Simulation summary

Formula & Symmetry & Theory & Remark & Formation energy [eV atom⁻¹] \\
\hline
calcite-type FeBO3 & R-3c & PBE+D3 & D3 may have made this false & -1.84 \\